Calculated properties

We ran HSE06 with spin–orbit coupling on ZrRhP (zirconium rhodium phosphide) [No. 62] and found that its σa/τ (undoped, 300 K) is 16 ×10¹⁸ per Ω m s, its σa/τ (undoped, 600 K) is 20 ×10¹⁸ per Ω m s, its σa/τ (undoped, 900 K) is 27 ×10¹⁸ per Ω m s, its undoped electrical conductivity over relaxation time along the b axis at 300 K is 15 ×10¹⁸ per Ω m s, its undoped electrical conductivity over relaxation time along the b axis at 600 K is 21 ×10¹⁸ per Ω m s and its undoped electrical conductivity over relaxation time along the b axis at 900 K is 31 ×10¹⁸ per Ω m s.
When Ga4BiAs3 (gallium bismuth arsenide) [No. 38] is calculated with r2SCAN with spin–orbit coupling (remark: The undoped crystal's own electrons and holes change the coefficient by 10 μV/K or more up to 10¹⁹ per cm³ at 300 K, up to 10²⁰ at 600 K and up to 10²⁰ at 900 K, and the second set's often at heavier doping and lower temperature too. Those values, of which some even have their sign reversed, hang on the overlap, and on giving electrons and holes the same relaxation time. r2SCAN can close a real gap. HSE06 gives these bands a gap of 0.04 eV), the 300 K conductivity-to-relaxation-time ratio (undoped) is 2.1 ×10¹⁸ per Ω m s, the 600 K conductivity-to-relaxation-time ratio (undoped) is 4.7 ×10¹⁸ per Ω m s and the 900 K conductivity-to-relaxation-time ratio (undoped) is 8.3 ×10¹⁸ per Ω m s.
We ran r2SCAN with spin–orbit coupling on LaAs2P [No. 6] (remark: The undoped crystal's own electrons and holes change the coefficient by 10 μV/K or more up to 10¹⁹ per cm³ at 300 K, up to 10²⁰ at 600 K and up to 10²¹ at 900 K, and the second set's often at heavier doping and lower temperature too. Those values, of which some even have their sign reversed, hang on the overlap, and on giving electrons and holes the same relaxation time. r2SCAN can close a real gap. HSE06 gives these bands no gap) and found that its σ3/τ (undoped, 300 K) is 0.46 ×10¹⁸ per Ω m s, its σ3/τ (undoped, 600 K) is 1.4 ×10¹⁸ per Ω m s and its σ3/τ (undoped, 900 K) is 3.0 ×10¹⁸ per Ω m s.
When La3MoN5 (lanthanum molybdenum nitride) [No. 140] is calculated with HSE06 with spin–orbit coupling, the σa/τ (undoped, 900 K) is 0.0023 ×10¹⁸ per Ω m s and the intrinsic σ/τ along c at 900 K is 0.00082 ×10¹⁸ per Ω m s.